DFT results

1. CCTBA on a clean Pt(111) surface, coverage 0.94 per nm², intact: r2SCAN+rVV10 (remark: the program warned about an electronic state; partly dissociated, with a bond stretched by over 18%; at best metastable, as a reacted form is lower in r2SCAN+rVV10) shortest Co_ads–Pt_surf bond distance 2.73 angstrom, shortest C_ads–Pt_surf bond distance 1.97 angstrom, maximum adsorption-induced Co–C bond length change 1.569 angstrom, largest change in d(Co–Co) from the free to the adsorbed molecule 0.274 angstrom, maximum adsorption-induced C–H bond length change 0.067 angstrom